Simulation summary

HSE06 hybrid DFT predicts that Al2In2PAsSb2 [Cm] has a hole effective mass (harmonic mean over directions) of 0.160 m_e and a mixing energy relative to In4PAsSb2 and Al4PAsSb2 in the Cm structure of 11.91 meV per atom.